Calculated properties

1. GePt4 (space group #115): r2SCAN volume 16 Å³ per atom
2. CFe2SiY (space group #63): PBEsol volume 13 Å³ per atom
3. AuCuO4Se (space group #2): r2SCAN+rVV10 volume 13 Å³ per atom
4. CuO5Sr4 (space group #63): r2SCAN volume 16 Å³ per atom
5. CrC3O6 (space group P-1): r2SCAN+U+rVV10 volume 11 Å³ per atom
6. AlCrO3 (space group #150): r2SCAN+U volume 9 Å³ per atom
7. Y2AgIn2 (space group Pmc21): r2SCAN volume 25 Å³ per atom
8. MgSb2SiTe6 (space group #147): r2SCAN+rVV10 volume 31 Å³ per atom
9. MgNi5Sc (space group #146): r2SCAN volume 13 Å³ per atom
10. AgCoRuScSr (space group #63): r2SCAN volume 21 Å³ per atom
11. AlGa2Ho4Si2 (space group #38): r2SCAN volume 21 Å³ per atom
12. BaCr2Te4 (space group P21/m): r2SCAN volume 33 Å³ per atom
13. N4Sr2TiV (space group #99): r2SCAN volume 14 Å³ per atom
14. Mg4Fe4Co2AlGe6 (space group Cmm2): r2SCAN volume 16 Å³ per atom
15. NTa4 (space group #113): r2SCAN volume 16 Å³ per atom
16. CrF8V (space group #2): r2SCAN+U volume 13 Å³ per atom